DFT results

We ran r²SCAN+rVV10 on a free-standing (100) slab of polar orthorhombic (Pca21) ZrO$_2$ with 6 cation layers (Sc-doped in the second cation plane, 2 Zr replaced and 1 O removed per 1×2 cell of 51 Å², no adsorbates, polar axis c) (remark: not checked against measurements; includes a move of the O vacancy to the surface) and found that its average effective coordination number of Sc is 5.4, its average Sc–ligand distance in the first coordination shell is 2.087 Å, its mean Bader charge q$_B$ of scandium is 2.09 e, its shortest interatomic distance d(Sc–Sc) is 3.57 Å, its min. V_O–Sc spacing is 4.13 Å and its mean change in the vectors of bonds distant from the dopant sites is 0.02 Å.